| crystal | case | functional | remark | ²⁷Al principal hyperfine constant Aii (smallest in magnitude) [MHz] | intermediate-magnitude principal component of A(²⁷Al) [MHz] | principal ²⁷Al hyperfine coupling of largest magnitude [MHz] |
|---|---|---|---|---|---|---|
| 2H-AlN | Ge(Al)–Zr(Al) center, charge +1, spin 1/2, about Cs symmetry, nucleus: Al with 4 N at 1.87 to 1.93 Å, 3.0 Å from the atom with the most spin | HSE06 | this charge is never the stable one; the isotropic part lacks core polarization | 20.2 | 20.8 | 21.7 |